Simulation summary

According to r2SCAN+rVV10, (Y2O3)0.588(Al2O3)0.092(ZrO2)0.168(HfO2)0.151 glass (remark: a learned potential made the glass; this method failed its lab check; its conductivities tend to be low) has an Allen–Feldman thermal conductivity κAF at T = 100 K of 0.465 W/m·K, an Allen–Feldman thermal conductivity κAF at T = 150 K of 0.642 W/m·K, an Allen–Feldman thermal conductivity κAF at T = 200 K of 0.762 W/m·K, an Allen–Feldman thermal conductivity κAF at T = 250 K of 0.842 W/m·K, an Allen–Feldman thermal conductivity κAF at T = 400 K of 0.962 W/m·K and an Allen–Feldman thermal conductivity κAF at T = 500 K of 0.997 W/m·K. According to r2SCAN+rVV10, amorphous Hf40Ta35La25 oxide (remark: a learned potential made the glass; this method failed its lab check; its conductivities tend to be low) has an Allen–Feldman thermal conductivity κAF at T = 100 K of 0.387 W/m·K, an Allen–Feldman thermal conductivity κAF at T = 150 K of 0.521 W/m·K, an Allen–Feldman thermal conductivity κAF at T = 200 K of 0.622 W/m·K, an Allen–Feldman thermal conductivity κAF at T = 250 K of 0.696 W/m·K, an Allen–Feldman thermal conductivity κAF at T = 400 K of 0.816 W/m·K and an Allen–Feldman thermal conductivity κAF at T = 500 K of 0.854 W/m·K. According to r2SCAN+rVV10, Hf0.62Y0.2Mg0.18O1.05N0.45 glass (remark: a learned potential made the glass; this method failed its lab check; its conductivities tend to be low) has an Allen–Feldman thermal conductivity κAF at T = 100 K of 0.392 W/m·K, an Allen–Feldman thermal conductivity κAF at T = 150 K of 0.539 W/m·K, an Allen–Feldman thermal conductivity κAF at T = 200 K of 0.649 W/m·K, an Allen–Feldman thermal conductivity κAF at T = 250 K of 0.728 W/m·K, an Allen–Feldman thermal conductivity κAF at T = 400 K of 0.854 W/m·K and an Allen–Feldman thermal conductivity κAF at T = 500 K of 0.892 W/m·K. According to r2SCAN+rVV10, amorphous In50Sn50 oxide (remark: a learned potential made the glass; this method failed its lab check; its conductivities tend to be low) has an Allen–Feldman thermal conductivity κAF at T = 100 K of 0.439 W/m·K, an Allen–Feldman thermal conductivity κAF at T = 150 K of 0.582 W/m·K, an Allen–Feldman thermal conductivity κAF at T = 200 K of 0.682 W/m·K, an Allen–Feldman thermal conductivity κAF at T = 250 K of 0.751 W/m·K, an Allen–Feldman thermal conductivity κAF at T = 400 K of 0.859 W/m·K and an Allen–Feldman thermal conductivity κAF at T = 500 K of 0.891 W/m·K. According to r2SCAN+rVV10, Ge21Sb29S50 glass (at.%) (remark: a learned potential made the glass; this method failed its lab check; its conductivities tend to be low) has an Allen–Feldman thermal conductivity κAF at T = 600 K of 0.174 W/m·K. At the r2SCAN+rVV10 level, Si95N5 glass (density 2.368 g/cm³) (remark: a learned potential made the glass; this method failed its lab check; its conductivities tend to be low) shows an Allen–Feldman thermal conductivity κAF at T = 600 K of 0.841 W/m·K. According to r2SCAN+rVV10, ZrO2-HfO2 glass (molar ratio 92:8) (remark: a learned potential made the glass; this method failed its lab check; its conductivities tend to be low) has an Allen–Feldman thermal conductivity κAF at T = 100 K of 0.491 W/m·K, an Allen–Feldman thermal conductivity κAF at T = 150 K of 0.709 W/m·K, an Allen–Feldman thermal conductivity κAF at T = 200 K of 0.863 W/m·K, an Allen–Feldman thermal conductivity κAF at T = 250 K of 0.970 W/m·K, an Allen–Feldman thermal conductivity κAF at T = 400 K of 1.13 W/m·K and an Allen–Feldman thermal conductivity κAF at T = 500 K of 1.18 W/m·K. According to r2SCAN+rVV10, Si0.8Mg0.2O0.26N1.03 glass (remark: a learned potential made the glass; this method failed its lab check; its conductivities tend to be low) has an Allen–Feldman thermal conductivity κAF at T = 100 K of 0.496 W/m·K, an Allen–Feldman thermal conductivity κAF at T = 150 K of 0.797 W/m·K, an Allen–Feldman thermal conductivity κAF at T = 200 K of 1.03 W/m·K, an Allen–Feldman thermal conductivity κAF at T = 250 K of 1.20 W/m·K, an Allen–Feldman thermal conductivity κAF at T = 400 K of 1.49 W/m·K and an Allen–Feldman thermal conductivity κAF at T = 500 K of 1.60 W/m·K. At the r2SCAN+rVV10 level, amorphous C56B44 at 2.977 g/cm³ (remark: a learned potential made the glass; the glass is under strong stress; this method failed its lab check; its conductivities tend to be low) shows an Allen–Feldman thermal conductivity κAF at T = 600 K of 3.02 W/m·K. According to r2SCAN+rVV10, amorphous Ga43Sn26In25W6 oxide (remark: a learned potential made the glass; this method failed its lab check; its conductivities tend to be low) has an Allen–Feldman thermal conductivity κAF at T = 600 K of 0.883 W/m·K. According to r2SCAN+rVV10, C35Si31H18N16 glass (density 2.638 g/cm³) (remark: a learned potential made the glass; this method failed its lab check; its conductivities tend to be low) has an Allen–Feldman thermal conductivity κAF at T = 100 K of 0.448 W/m·K, an Allen–Feldman thermal conductivity κAF at T = 150 K of 0.713 W/m·K, an Allen–Feldman thermal conductivity κAF at T = 200 K of 0.907 W/m·K, an Allen–Feldman thermal conductivity κAF at T = 250 K of 1.04 W/m·K, an Allen–Feldman thermal conductivity κAF at T = 400 K of 1.27 W/m·K and an Allen–Feldman thermal conductivity κAF at T = 500 K of 1.34 W/m·K. According to r2SCAN+rVV10, amorphous Sn58Zn23In19 oxide (remark: a learned potential made the glass; this method failed its lab check; its conductivities tend to be low) has an Allen–Feldman thermal conductivity κAF at T = 100 K of 0.437 W/m·K, an Allen–Feldman thermal conductivity κAF at T = 150 K of 0.577 W/m·K, an Allen–Feldman thermal conductivity κAF at T = 200 K of 0.674 W/m·K, an Allen–Feldman thermal conductivity κAF at T = 250 K of 0.742 W/m·K, an Allen–Feldman thermal conductivity κAF at T = 400 K of 0.847 W/m·K and an Allen–Feldman thermal conductivity κAF at T = 500 K of 0.878 W/m·K. At the r2SCAN+rVV10 level, (Y2O3)0.543(Sc2O3)0.181(ZrO2)0.155(HfO2)0.121 glass (remark: a learned potential made the glass; this method failed its lab check; its conductivities tend to be low) shows an Allen–Feldman thermal conductivity κAF at T = 100 K of 0.486 W/m·K, an Allen–Feldman thermal conductivity κAF at T = 150 K of 0.675 W/m·K, an Allen–Feldman thermal conductivity κAF at T = 200 K of 0.803 W/m·K, an Allen–Feldman thermal conductivity κAF at T = 250 K of 0.889 W/m·K, an Allen–Feldman thermal conductivity κAF at T = 400 K of 1.02 W/m·K and an Allen–Feldman thermal conductivity κAF at T = 500 K of 1.05 W/m·K. At the r2SCAN+rVV10 level, (SnO2)0.789(WO3)0.158(In2O3)0.053 glass (remark: a learned potential made the glass; this method failed its lab check; its conductivities tend to be low) shows an Allen–Feldman thermal conductivity κAF at T = 600 K of 0.860 W/m·K. At the r2SCAN+rVV10 level, N50Si50 glass (density 3.029 g/cm³) (remark: a learned potential made the glass; this method failed its lab check; its conductivities tend to be low) shows an Allen–Feldman thermal conductivity κAF at T = 600 K of 1.66 W/m·K. According to r2SCAN+rVV10, SnO2–In2O3–Ga2O3 glass (77.3 mol% SnO2, 14.7 mol% In2O3, 8 mol% Ga2O3) (remark: a learned potential made the glass; this method failed its lab check; its conductivities tend to be low) has an Allen–Feldman thermal conductivity κAF at T = 600 K of 0.909 W/m·K.